GaAl3N3As [P3m1], neutral As vacancy, 32-atom cell / DFT-LDA / DOS within ~0.4 eV of E_F: 0.139 states/eV per atom
FeHfGe [P4/nmm, No. 129] / DFT (PBEsol) / mean atomic volume: 15 Å³ per atom
VScO3 [R-3, No. 148] / DFT (PBEsol) / ΔE_f: -2.9 eV per atom
TiNi6Ge4 [P-6m2, No. 187] / DFT (PBEsol) / mean atomic volume: 13 Å³ per atom
MgPb6S7 [C2/m], (100) surface, 12.9 Å film / HSE06 hybrid DFT / average nearest-neighbor distance: 2.660 Å / slab thickness d between the centres of the outermost atoms: 11.65 Å / minimum nearest-neighbour distance: 2.504 Å
AlGaInAs3 [P3m1, No. 156], (11-20) surface, 8.2-Å-thick slab / PBEsol+D3(BJ) (remark: doubtful: it includes the strain energy of another functional's geometry) / surface energy per unit area: 0.9 J/m²
SrPtZn [Pnma] / r2SCAN meta-GGA / DOS within ~0.4 eV of E_F: 0.312 states/eV per atom
AlTa2Zr3C2 [P3m1, No. 156] / r2SCAN meta-GGA / DOS within ~0.2 eV of E_F: 0.613 states/eV per atom
ZnAg2La, film, in (11-20) orientation,, roughly 11 angstroms thick, using the ordered phase's crystallographic axes, outermost silver atoms replaced by gold / HSE06 hybrid DFT / work function: 3.6 eV
GaIn6P7 [Imm2, No. 44], In-site Cd (site 3 of 3), 1 of 12 replaced / r2SCAN meta-GGA / cell parameter a: 4.113 Å / length of lattice vector b: 28.97 Å / c: 5.842 Å / average distance from the impurity site to the 4 nearest atoms: 2.555 Å / relative change in volume per atom: -0.211 %
AlCo2RuC [P4/mmm, No. 123], neutral Co on the Ru site, 30-site supercell, all Δμ = 0 relative to the elemental phases / DFT (PBEsol) / defect formation energy: -0.1 eV
MnTeMoO6, neutral Mn vacancy in a sheet, 36-atom cell / HSE06 hybrid DFT / separation of the outermost nuclei along the surface normal: 7.702 Å / average displacement of first-nearest-neighbor atoms away from the defect site: 0.129 Å / maximum host-atom displacement: 0.506 Å